Au4CuGa (Cmmm), (010) surface, 10.9 Å film | AM05 | electronic DOS in a window of about ±0.2 eV centered on the Fermi energy 0.348 states/eV per atom